magnesium yttrium telluride MgY2Te4 [I4_1/amd], Cu dopant on a Mg site, 1 out of 4 by rMS-RPBEl (remark: doubtful: it includes the strain energy of another functional's geometry) → energy of substitution 2.52 eV
lanthanum nickel nitride La2NiN2 [I4/mmm], neutral Ni-on-N antisite, pure-element reservoirs, 25-atom supercell by HSE06 hybrid DFT (remark: doubtful: it includes the strain energy of another functional's geometry) → E_f 3.96 eV
V3Cr [Immm], (010) surface, 4.1 Å film by TM → WF 4.76 eV
CdGeO6Te [P312], neutral interstitial Cd, supercell of 27 atoms by r2SCAN0 → theoretical electronic gap between occupied and empty levels 2.500 eV
O8Rb2Se2Sr [R-3m] by mBEEF (remark: doubtful) → reciprocal of the direction-averaged inverse hole effective mass 8.085 mₑ
YSeO3F [P21/c], H substituting for O (3-fold site), 1 in 12 by GW (G₀W₀@r2SCAN) → theoretical largest gap near E_F 2.685 eV, theoretical electronic gap between occupied and empty levels 2.685 eV
In2Ga2SSe3 [P3m1], neutral Ga vacancy (site 2 of 4), 48-atom cell, from the pure elements by MACE-MPA-0+D3(BJ) (machine-learned potential) → E_f 2.11 eV
Hf3VC4 [Pm-3m], neutral Hf vacancy, 32-atom cell, from the pure elements by r2SCAN meta-GGA → E_f 7.45 eV
manganese platinum germanide Mn2PtGe [P4/mmm], Zn dopant on a Ge site, 1 out of 8 by r2SCAN+rVV10 (remark: doubtful) → total magnetic moment per cell 62.25 μB
potassium bromide KBr3 [P-1] by HSE06 hybrid DFT → theoretical direct band gap 2.248 eV
silver indium antimonide AgIn5Sb [I4mm] by GGA-PBEsol → mean atomic volume 24.2 Å3/atom
Co-Pt-Ni compound Co5Pt4Ni4 [I4/m] by r2SCAN meta-GGA → density of states within about 0.4 eV of the Fermi energy 0.904 states/eV per atom, degree of spin polarisation around E_F -71.38 %, highest spin magnetic moment among all atomic sites 2.095 μB
ordered K0.5Na1.5O [Imma] by HSE06 hybrid DFT → mixing enthalpy with respect to P42/mnm K2O and P42/mnm Na2O 26.52 meV atom⁻¹
AsCdPSi [I2_12_12_1] by AK13 → theoretical largest gap near E_F 2.151 eV, theoretical electronic gap between occupied and empty levels 2.151 eV
AlB2 [P6/mmm], (10-11) surface, 6.1 Å film by GGA-PBEsol → density of states within about 0.2 eV of the Fermi energy 0.289 states/eV per atom
Hf-Ti-Mo-Co compound HfTiMoCo [F-43m] by rev-vdW-DF2 (remark: doubtful: it includes the strain energy of another functional's geometry) → E_f -0.23 eV per atom